Calculations on the (100) surface of TiPdNiAu [I-4m2] (5.8 Å film) with DFT-r2SCAN yield an electronic density of states near the Fermi level (within about 0.2 eV) of 0.885 states/eV per atom. Calculations on Sc3Au4 [I4/mmm] with vdW-DF-cx (remark: doubtful: the average over energy may be far from the value at the Fermi level itself, and can even change the other way) yield an electronic density of states near the Fermi level (within about 0.4 eV) of 0.716 states/eV per atom. With TASK, we obtain for the (11-20) surface of CsPrS2 [R-3m] (4.2 Å film) a VBM depth below vacuum of 3.2 eV. With DFT-r2SCAN, we obtain for a neutral vacant N site (site 1 of 2) in Nb8CN3 [P-3m1] (48-atom cell, from the pure elements) an energy of formation of 3.4 eV. Calculations on Sc5Co4Sn [P4/mmm] with DFT-HSE06 (remark: doubtful: it includes the strain energy of another functional's geometry) yield a formation enthalpy of -0.4 eV atom⁻¹. Calculations on a (001) slab of ScPdSi [Pnma] (7.5 Å film) with r²SCAN+SOC yield an E_vac − E_F of 3.4 eV. Calculations on a S dopant on an O site (site 2 of 3) in huntite CaMg3C4O12 (1 in 24) with PBEsol+D3(BJ) yield a calculated largest energy gap near the Fermi level of 3.303 eV and a calculated energy gap between occupied and unoccupied states of 3.303 eV. Calculations on the (010) surface of wolframite-type ScNbO4 [P2/c] (5.7 Å film) with DFT-HSE06 yield a CBM depth below vacuum of 3.3 eV. Calculations on the (0001) surface of Ag8Cu [P-31m] (13.9 Å film) with BEEF-vdW yield an electronic density of states near the Fermi level (within about 0.2 eV) of 0.317 states/eV per atom. With DFT (LDA), we obtain for Pt2AuSn4 [R-3m] an electronic density of states near the Fermi level (within about 0.2 eV) of 0.331 states/eV per atom. Calculations on the (001) surface of HfAg [P4/nmm] (19.6 Å film) with rev-vdW-DF2 yield a calculated band gap of 0.0 eV. With DFT-PBEsol, we obtain for W3S2Te2Se2 [Imm2] (remark: doubtful: it includes the strain energy of another functional's geometry) an energy of mixing ΔE_mix (reference states: W3S2Se4 and W3S2Te4, both in space group P-6m2) of -1.694 meV per atom.